Calculated properties

Compound & Case & Theory & Remark & Result \\
\hline
Si(100) (2×1) reconstructed surface with every dimer atom capped by one H & reaction Ru(tmm)(CO)3 → Ru(tmm)(CO)2* + CO (Ru(tmm)(CO)3 = tricarbonyl(trimethylenemethane)ruthenium), 1.18 nm² cell & rev-vdW-DF2//r²SCAN+rVV10 & not checked against measurements & reaction energy (from the separated reactants to the adsorbed products) 0.43 eV; reaction energy (from the separated reactants to the separated products) 0.60 eV; desorption energy of the gaseous product 0.18 eV \\
amorphous SiO₂ film surface with an areal OH density of 4.1/nm² & tetrakis(ethylmethylamido)hafnium adsorbed on a full inhibitor layer of (dimethylamino)trimethylsilane (bound by SiMe3(NMe2) + H* → SiC3H9* + C2H7N; 2.8 per nm²), 1.45 nm² cell, gas at 10 Pa & transition-state theory on optB88-vdW//r²SCAN+rVV10 & not checked against measurements; one patch of a glass that a learned potential made; the slab has a lower form; with estimated vibrations & log10 of the equilibrium fractional coverage by the intact molecule, ignoring reactions (250 °C) -7.2 \\
amorphous InGaZnO4 of low density (5.53 g/cm³) & metal with the most spin at interstitial H (charge 0; with a neutral H atom or a hole on O) & HSE06 on r²SCAN geometries & a learned potential made the glass; the isotropic part lacks core polarization; such forms are almost never the stable ones; most sites ionize in HSE06 & isotropic ⁶⁷Zn hyperfine coupling (mean over 9 sites where that is Zn) -49.0 MHz; isotropic ⁶⁷Zn hyperfine coupling (lowest of 9 sites where that is Zn) -70.0 MHz; isotropic ⁶⁷Zn hyperfine coupling (highest of 9 sites where that is Zn) -10.0 MHz; scatter (1σ) of the isotropic ⁶⁷Zn hyperfine coupling (over 9 sites where that is Zn) 20 MHz \\
reaction dmbd* → CH3C(CH2)C(CH2)CH2* + H* on Ru(10-15) & dmbd: 2,3-dimethylbutadiene & r²SCAN+rVV10//rev-vdW-DF2 & the same calculation in rev-vdW-DF2 missed its lab check & activation barrier from the adsorbed reactant 0.54 eV; energy of the transition state relative to the gas-phase reactant -3.05 eV \\
bare (1̄11)-oriented monoclinic HfO₂ surface & ordered monolayer of the amine C8H19N (R-NH2 → RNH2*, R = octyl) & rev-vdW-DF2 & this kind of calculation missed its lab check & packing density with the lowest energy per molecule (out of 2.29 and 4.58) 2.29 molecules/nm² \\
nitrogen substituting for oxygen in amorphous indium zinc oxide with In:Zn = 5:1 & at an O site originally bonded to Zn at 2.07 Å, In at 2.16 Å, In at 2.19 Å, In at 2.33 Å & r²SCAN & a learned potential made the glass; not checked against measurements, and a related check on crystals missed; a single hole may be bound too weakly; one site in one model; includes a lasting rearrangement of the glass & effective correlation energy U -0.52 eV \\
amorphous Si₃N₄, surface groups: 4.3 NH₂/nm² + 4.3 NH/nm² & reaction [C5H7O2]* + Mo(C6H6)2 → [C5H7O2]Mo(C6H6)* + C6H6 at a full inhibitor layer of acetylacetone (enol) (bound by Hacac + NH2* → C5H7O2* + NH3; 3.4 per nm²), 1.16 nm² cell, gas at 10 Pa & transition-state theory on rev-vdW-DF2//r²SCAN+rVV10 & not checked against measurements; a structure isn't fully relaxed; from a constrained structure, not a true saddle; its edge-sharing tetrahedra may be unusually reactive; one patch of a glass that a learned potential made; the slab has a lower form; the top may be a constrained point on the way into the layer; with estimated vibrations & log10 of the net rate per site in s⁻¹, ignoring competing reactions (150 °C) -14.2; log10 of the net rate per site in s⁻¹, ignoring competing reactions (250 °C) -11.6; log10 of the net rate per site in s⁻¹, ignoring competing reactions (350 °C) -9.7 \\